We ran LDA on the neutral O vacancy (3-fold site) in ZrO2 (zirconium oxide) (Pca21) (O-rich limit, 24-atom supercell) (remark: doubtful: it includes the strain energy of another functional's geometry) and found that its defect formation energy is 6.7 eV.
We ran MACE-MPA-0 (machine-learned potential) on the neutral N vacancy in MgHg2N2 (magnesium mercury nitride) (P-3m1) (35 atoms per supercell, pure elements as reference) and found that its defect formation energy is -2.7 eV.
We ran GGA-PBE on a neutral C interstitial defect in D019 Mg3Cd (Cd-rich limit, 24-atom supercell) (remark: doubtful) and found that its defect formation energy is 1.1 eV.
When the neutral N vacancy (next to 3 Sc and 3 Y) in YSc2InN4 (yttrium scandium indium nitride) (R3m) (32 atoms per supercell, pure elements as reference) is calculated with optB88-vdW (remark: doubtful: it includes the strain energy of another functional's geometry), the defect formation energy is 4.8 eV.
When the neutral Sb vacancy (next to 4 In) in In4Al2As3Sb3 (P1) (24 atoms per supercell, pure elements as reference) is calculated with TPSS (remark: doubtful: it includes the strain energy of another functional's geometry), the defect formation energy is 1.6 eV.
We ran PET-OMAD-S (machine-learned potential) on a neutral N interstitial defect in Au-Cu compound Au2Cu (P-3m1) (Au-rich limit, 27-atom supercell) and found that its defect formation energy is 2.4 eV.
We ran GGA-PBEsol on the neutral Si vacancy (site 3 of 9) in Si9C (R3m) (C-rich limit, 40-atom supercell) and found that its defect formation energy is 3.0 eV.
We ran PET-OMat-S (machine-learned potential) on a neutral H interstitial defect in NaCl-type RbBr (Br-rich limit, 32-atom supercell) and found that its defect formation energy is 2.2 eV.
When a neutral Cu interstitial defect in B1 ScAs (Sc-rich limit, 32-atom supercell) is calculated with r²SCAN, the defect formation energy is 0.9 eV.
We ran PET-OMat-S (machine-learned potential) on a neutral Ga interstitial in In2GaAlN4 (I-4) (32-atom cell, from the pure elements) and found that its defect formation energy is 6.1 eV.
When the neutral Sr vacancy in SrI2 (strontium iodide) (Fm-3m) (Sr-rich limit, 24-atom supercell) is calculated with PBE+D3(BJ), the defect formation energy is 6.6 eV.
When a neutral Pd interstitial in RuPdSi4 (R-3m) (24-atom cell, from the pure elements) is calculated with LDA (remark: doubtful: it includes the strain energy of another functional's geometry), the defect formation energy is -0.8 eV.